single Al adatom at a B-type step on Al(111) / transition-state theory on RPBE with r2SCAN+rVV10's prefactor (remark: the same calculation in r2SCAN+rVV10 missed its lab check on barriers; only a scale, as the barrier is under 3 kT) / intralayer hop rate per path on the terrace, 25 °C: 1.9e+11 s⁻¹ / intralayer hop rate per path on the terrace, 100 °C: 3.4e+11 s⁻¹ / intralayer hop rate per path on the terrace, 250 °C: 6.7e+11 s⁻¹ / intralayer hop rate per path on the terrace, 400 °C: 9.7e+11 s⁻¹
single Mo adatom at a close-packed Mo(110) step with Ge occupying half of the edge sites in alternation / transition-state theory on RPBE with r2SCAN+rVV10's prefactor (remark: the same calculation in r2SCAN+rVV10 missed its lab check on barriers; the adatom is metastable, as it's lower once it enters or rearranges the surface; the added element's arrangement is assumed) / intralayer hop rate per path on the terrace, 25 °C: 480 s⁻¹ / intralayer hop rate per path on the terrace, 100 °C: 41000 s⁻¹ / intralayer hop rate per path on the terrace, 250 °C: 6.6e+06 s⁻¹ / intralayer hop rate per path on the terrace, 400 °C: 1.1e+08 s⁻¹
a single Cu adatom at a B step (with a triangular microfacet), with Si in every second site of its edge, of Cu(111) / transition-state theory on PBEsol with r2SCAN+rVV10's prefactor (remark: the same calculation in r2SCAN+rVV10 missed its lab check on barriers; the added element's arrangement is assumed; only a scale, as the barrier is under 3 kT) / intralayer hop rate per path on the terrace, 250 °C: 2.1e+11 s⁻¹ / intralayer hop rate per path on the terrace, 400 °C: 3.6e+11 s⁻¹
a single Ru adatom at an A step (with a square microfacet), with Ta in every third site of its edge, of Ru(0001) / transition-state theory on RPBE with PBEsol's prefactor (remark: the same calculation in r2SCAN+rVV10 missed its lab check on barriers; the added element's arrangement is assumed) / intralayer hop rate per path on the terrace, 25 °C: 34 s⁻¹ / intralayer hop rate per path on the terrace, 100 °C: 5500 s⁻¹ / intralayer hop rate per path on the terrace, 250 °C: 1.8e+06 s⁻¹ / intralayer hop rate per path on the terrace, 400 °C: 4.5e+07 s⁻¹
a single Ir adatom at a B step (with a triangular microfacet) of Ir(111) / transition-state theory on PBEsol with r2SCAN+rVV10's prefactor (remark: the same calculation in r2SCAN+rVV10 missed its lab check on barriers) / intralayer hop rate per path on the terrace, 25 °C: 330000 s⁻¹ / intralayer hop rate per path on the terrace, 100 °C: 7.9e+06 s⁻¹ / intralayer hop rate per path on the terrace, 250 °C: 2.9e+08 s⁻¹ / intralayer hop rate per path on the terrace, 400 °C: 2.2e+09 s⁻¹
isolated Cu atom adsorbed at the B-type ledge of Au(111) (triangular microfacet geometry) / transition-state theory on RPBE with r2SCAN+rVV10's prefactor (remark: the same calculation in r2SCAN+rVV10 missed its lab check on barriers; only a scale, as the barrier is under 3 kT) / intralayer hop rate per path on the terrace, 100 °C: 1.6e+11 s⁻¹ / intralayer hop rate per path on the terrace, 250 °C: 3.5e+11 s⁻¹ / intralayer hop rate per path on the terrace, 400 °C: 5.5e+11 s⁻¹
lone rhodium adatom at a B step on Rh(111) whose edge has aluminum in every second site / transition-state theory on RPBE with PBEsol's prefactor (remark: the same calculation in r2SCAN+rVV10 missed its lab check on barriers; the adatom is metastable, as it's lower once it enters or rearranges the surface; the added element's arrangement is assumed; only a scale, as the barrier is under 3 kT) / intralayer hop rate per path on the terrace, 400 °C: 1.4e+11 s⁻¹
a single Ir adatom at a close-packed step of Ta(110) / transition-state theory on r2SCAN+rVV10 with PBEsol's prefactor (remark: this method missed its lab check on barriers; the program warned about an electronic state; the slab's magnetism may be an artefact) / intralayer hop rate per path on the terrace, 25 °C: 0.054 s⁻¹ / intralayer hop rate per path on the terrace, 100 °C: 26 s⁻¹ / intralayer hop rate per path on the terrace, 250 °C: 30000 s⁻¹ / intralayer hop rate per path on the terrace, 400 °C: 1.5e+06 s⁻¹
single Ru adatom at an A step (with a square microfacet) of Ag(111) / transition-state theory on RPBE with r2SCAN+rVV10's prefactor (remark: the same calculation in r2SCAN+rVV10 missed its lab check on barriers; the adatom is metastable, as it's lower once it enters or rearranges the surface; only a scale, as the barrier is under 3 kT) / intralayer hop rate per path on the terrace, 25 °C: 8.6e+10 s⁻¹ / intralayer hop rate per path on the terrace, 100 °C: 1.4e+11 s⁻¹ / intralayer hop rate per path on the terrace, 250 °C: 2.5e+11 s⁻¹ / intralayer hop rate per path on the terrace, 400 °C: 3.4e+11 s⁻¹